## Sn$_3$Si$_3$C$_8$ (#160), at 1.5 GPa
PET-MAD-S 1.6 (machine-learned potential) results
volume: 12.1 Å³/atom

## InIrCa (#62)
r2SCAN+rVV10 results
DOS near E$_F$ (about ±0.4 eV): 0.439 states/eV per atom

## Ni$_5$Fe$_3$ (#166)
GGA-PBEsol results
transverse wave speed c$_T$ in a polycrystalline solid: 3.298 km s⁻¹
θ$_D$ from elastic constants: 498.2 K

## IrGe (#14)
PET-OMat-S (machine-learned potential) results
compression modulus: 147 GPa

## C$_2$As$_2$F$_{12}$N$_2$Te$_4$ (#14), at 2 GPa
HSE06+D3 results
conduction-band effective mass: 1.86 m0

## LuHI$_2$ (#194), +1.6% uniaxial strain along [11-20]
HSE06+BSE results
index of refraction n at a wavelength of 589 nm accounting for electron-hole attraction: 2.583

## ZrIn2 (I41/amd)
MS-PBEl results
DOS near E$_F$ (about ±0.4 eV): 0.384 states/eV per atom

## Sn$_4$PbSe$_5$ (#12), +1.2% biaxial strain in the (001) plane
SevenNet-l3i5 (machine-learned potential) results
volume: 28.6 Å³/atom

## Al$_4$MoNb$_3$ (#25)
HSE results
calculated band gap: 0.00 eV

## carbon dioxide (#12)
HSE results
mean distance d$_{avg}$ of the 4 nearest atoms from the C site: 1.379 Å

## Mg7MnO8 (P4/mmm), +0.5% uniaxial strain along [110]
GGA-PBEsol results
calculated band gap: 0.00 eV

## Al$_2$InP$_3$ (#12), at 1 GPa
r²SCAN results
largest In–ligand distance in the first coordination shell: 2.657 Å
volumetric change: -1.300 %

## Bi2Al2Te3S3 (Pm)
HSE06+D3 results
calculated band gap: 0.94 eV

## B1 neptunium monoselenide
GGA-PBEsol results
length of lattice vector a: 5.689 Å
mass density: 11.40 g/cm3
mean nearest-neighbour (NN) spacing: 2.845 Å
experimental value: a = 5.804 Å (NaCl type)

## C$_{12}$H$_{30}$I$_4$N$_2$ (#12), at 1.5 GPa
HISS+SOC results
calculated band gap: 3.00 eV

## K$_4$Na$_2$PBi (#187)
GGA-PBEsol results
E$_f$: -0.33 eV/atom

## VKCs$_2$Cl$_6$ (#225)
MACE-MPA-0 (machine-learned potential) results
E$_f$: -1.84 eV/atom

## NbTi$_2$Hf$_2$N$_5$ (#166)
HISS results
volume: 10.4 Å³/atom

## Cu$_2$W$_3$Ta (#65), -1.5% uniaxial strain along [010]
HSE results
volume: 14.9 Å³/atom

## CuCoP (#216)
optPBE-vdW results
volume: 12.7 Å³/atom

## AlTa$_5$ (#65)
EAM (force field) results
remark: doubtful: it relaxed to a cell whose proportions differ from the given one's by over 8%
Hill shear modulus: 56.56 GPa
VRH-averaged elastic modulus E: 151.8 GPa
Voigt-Reuss-Hill Poisson ratio ν$_{VRH}$: 0.342
polycrystalline longitudinal elastic wave velocity v$_l$: 4.076 km s⁻¹
transverse wave speed c$_T$ in a polycrystalline solid: 1.995 km s⁻¹
θ$_D$ from elastic constants: 253.9 K

## triclinic Cd8Mg2SeSTe8 (P1), at 1.5 GPa
r²SCAN results
m$_h$* (harmonic average over directions): 0.280 m0

## Sc$_2$MgN (#194)
r²SCAN results
volume: 17.9 Å³/atom

## Zr4Cu4Si3Ge (Pm)
HSE results
volume: 15.7 Å³/atom